With r2SCAN, we obtain for the (111) surface of antifluorite Li2S [Fm-3m] an ionization potential (IP) of 4.8 eV.
With r2SCAN+rVV10, we obtain for the (001) face of kurnakovite (MgB3O3(OH)5·5H2O) an ionization potential (IP) of 6.2 eV.
With r2SCAN, we obtain for an AgCaF5(011) slab [P-1, No. 2] an ionization potential (IP) of 8.0 eV.
With r2SCAN, we obtain for the (110) face of high-temperature clinoenstatite (MgSiO3) an ionization potential (IP) of 7.3 eV.